Crystal  Symmetry  Case  Theory  Result  experimental value
AgBiTi2O6  R3  -  DD-r2SCANH with spin-orbit coupling  calculated bandgap 3.51 eV  -
zinc-blende aluminium nitride  -  temperature: 300, grain: 20  DFT-PBEsol  κ_L in the highest-conductivity direction (BTE, PBEsol, 300 K) 288.81 W/m-K; average κ_L at room temperature without isotope scattering (PBEsol, phonon BTE) 289.12 W/m-K; relative contribution of four-phonon processes to the scattering of heat-carrying modes at room temperature, from the Boltzmann transport equation with the PBEsol functional 2.4 %; PBEsol BTE phonon MFP at 50% thermal conductivity accumulation at room temperature 165.2 nm; phonon thermal conductivity in the a direction at room temperature from the BTE with PBEsol force constants 288.81 W/m-K; lattice thermal conductivity along the b axis at room temperature from the Boltzmann transport equation with PBEsol 288.81 W/m-K  AlN (P63mc): thermal conductivity = 170 W/(m K) (manufacturer's data)
InGeTe3  P-31m  -  AMSET without the carriers' screening of phonons (r2SCAN's bands fitted to HSE06's, with spin-orbit coupling)  μ_h (AMSET, 600 K) 57 cm² V⁻¹ s⁻¹; maximum p-type power factor at 600 K from AMSET 15.0 μW/(cm K²); p-type Seebeck coefficient S (10¹⁹ cm⁻³, 600 K, AMSET) 300 μV K⁻¹; dimensionless figure of merit at 600 K, optimized over hole concentration, for an assumed phonon thermal conductivity 0.47; AMSET hole mobility along the second-best axis at 600 K 79 cm² V⁻¹ s⁻¹; intrinsic hole–polar-phonon scattering rate at 600 K 79.2 per ps  -
Th4Ru7As6  Im-3m  -  DFT-PBEsol  shear modulus μ 87 GPa; Young's modulus (Y) 226 GPa  -